First-principles data

Compound & System & Functional & Remark & Result \\
\hline
hydroxylated m-HfO$_2$($\bar{1}$11) with 2.3 terminal and 2.3 bridging OH groups per nm² & band of the bend of OH bonded to two Hf (the higher in wavenumber of 2 such; one mode per cell) at the reacting site before the step O-H* + GaEt3 → O-GaEt2* + C2H6, 1.3 nm² surface cell & DFT-PBEsol & not checked against measurements; rough, from few k-points & infrared intensity (per cell, summed over both in-plane directions) 120 km/mol \\
a-SiO$_2$ (4.1 OH/nm²) & band of the O-H stretch of hydrogen-bonded OH bonded to Si (the higher in wavenumber of 2 such; one mode per cell) at the reacting site before the step O-H* + Si(nPr)(OMe)3 → O-Si(OMe)3* + C3H8, 1.5 nm² surface cell & r2SCAN+rVV10 & not checked against measurements; one small patch, and a learned potential made the glass & infrared intensity (per cell, field normal to the surface) 12 km/mol \\
NH$_2$/NH-terminated β-Si$_3$N$_4$(0001) (6.0 NH$_2$ nm⁻², 6.0 NH nm⁻²) & band of the wag of NH2 bonded to Hf and Si (the 3rd highest in wavenumber of 3 such; one mode per cell) at the reacting site before the step N-H* + N-HfCl3* → (N)2HfCl2* + HCl (earlier: HfCl4 binds at N-H and loses Cl as HCl), 1.5 nm² surface cell & r2SCAN+rVV10 & not checked against measurements; less sure, as it couples to atoms that were held & infrared intensity (per cell, field normal to the surface) 13 km/mol \\
Si(100)-(2×1) with 0.5 ML NH$_2$ and 0.5 ML H (one of each on every dimer, NH$_2$ all on one side of the row) & band of the C-H stretch of CH2 bonded to C and N (the lower in wavenumber of 2 such; 3 modes per cell) at the reacting site after the step N-H* + Hf(NEtMe)4 → N-Hf(NEtMe)3* + HNEtMe, 1.2 nm² surface cell & DFT-PBEsol & not checked against measurements; the product may have lower forms & infrared intensity (per cell, field normal to the surface) 49 km/mol \\
bare a-InGaZnO$_4$ & band of the rock of CH3 bonded to two Zn (mixed with the motion of the slab's own bonds; the lower in wavenumber of 2 such; one mode per cell) at the reacting site after the step AlMe2* → AlMe* + Me* (earlier: AlMe3 monomer dissociates at its bond to Me), 1.2 nm² surface cell & DFT-PBEsol & not checked against measurements; one small patch, and a learned potential made the glass; the product may have lower forms; rough, from few k-points & infrared intensity (per cell, summed over both in-plane directions) 160 km/mol \\
ZrO$_2$($\bar{1}$11) (monoclinic, clean surface) & band of the antisymmetric C-H stretch of CH3 bonded to N (the higher in wavenumber of 2 such; one mode per cell) at the reacting site after the step SiMe3(NMe2) → SiMe3* + NMe2*, 1.3 nm² surface cell & DFT-PBEsol & not checked against measurements; the product may have lower forms; rough, from few k-points & infrared intensity (per cell, summed over both in-plane directions) 31 km/mol \\
surface-hydroxylated α-Al$_2$O$_3$(0001) with bridge-bonded OH at an areal density of 15.3 nm⁻² & band of the bend of OH bonded to two Al (the 2nd highest in wavenumber of 4 such; 2 modes per cell) at the reacting site after the step O-H* + MoF6 → O-MoF5* + HF, 1.4 nm² surface cell & r2SCAN+rVV10 & not checked against measurements; the product may have lower forms & infrared intensity (per cell, field normal to the surface) 13 km/mol \\
hydroxylated hexagonal La$_2$O$_3$(0001) with 10.0 × 10¹⁴ OH per cm² & band of the O-H stretch of weakly hydrogen-bonded OH bonded to Hf and two La (one mode per cell) at the reacting site before the step O-H* + O-HfCl3* → (O)2HfCl2* + HCl (earlier: HfCl4 binds at O-H and loses Cl as HCl), 1.2 nm² surface cell & r2SCAN+rVV10 & not checked against measurements; one of several forms of this termination & infrared intensity (per cell, field normal to the surface) 6.3 km/mol \\
clean 2×1-reconstructed Si$_{0.75}$Ge$_{0.25}$(001) surface & band of the scissor of AsH2 bonded to Si (one mode per cell) at the reacting site after the step AsH3(g) → AsH2* + H* (at the two atoms of one dimer (bare Si and bare Si)), 2.4 nm² surface cell & r2SCAN+rVV10 & not checked against measurements; the product may have lower forms & infrared intensity (per cell, field normal to the surface) 1.0 km/mol \\
Ru(0001) (clean) & band of the bend of SiH bonded to three Ru (the lower in wavenumber of 2 such; one mode per cell) at the reacting site after the step SiH3(NiPr2) → SiH3* + NiPr2*, 1.0 nm² surface cell & rev-vdW-DF2 & not checked against measurements; the product may have lower forms & infrared intensity (per cell, field normal to the surface) 2.1 km/mol \\
Mo(110) (clean) & band of the skeletal bend at CH bonded to two C and two Mo (mixed with the skeletal bend at CH bonded to two C and Mo; the lower in wavenumber of 2 such; one mode per cell) at the reacting site after the step C5H5* → C5H4* + H* (earlier: Cp is adsorbed alone), 1.1 nm² surface cell & rev-vdW-DF2 & not checked against measurements; the product may have lower forms & infrared intensity (per cell, field normal to the surface) 0.0 km/mol \\